Simulation summary

TASK predicts that N on Si's site with added H near the interface of SiO2 on Si0.75Ge0.25(001) strained to Si (2.4 Å into the Si0.75Ge0.25 from interface 1) (remark: one site in one model; one charge is only metastable; includes a wider rearrangement of the stack; the same calculation in HSE06 missed its lab check) has a +1/0 CTL relative to the Si₀.₇₅Ge₀.₂₅ VBM of -0.58 eV.